[PBEsol on r²SCAN geometries] InAs (P63mc, hexagonal), I3 (T2) fault on the (0001) plane (remark: not checked against measurements): fault energy = -32.4 mJ/m²